formula & space group & system & theory & atomic volume [Å^3/atom] \\
\hline
TiSi & Cmmm & +1.6% biaxial strain in the (010) plane & AM05 & 14.1 \\
barium strontium zirconium oxide BaSrZr$_{2}$O$_{6}$ & Amm2, #38 & biaxial ε$_{∥}$ = +1.5%, (100) plane & MACE-MPA-0 (machine-learned potential) & 15.5 \\
beryllium zinc oxide Be$_{3}$ZnO$_{4}$ & Amm2, #38 & +1.5% axial strain in the [010] direction & MACE-MPA-0 (machine-learned potential) & 8.7 \\
aluminum gallium selenide Al$_{3}$GaSe$_{6}$ & R3, #146 & - & MACE-MPA-0+D3(BJ) (machine-learned potential) & 20.4 \\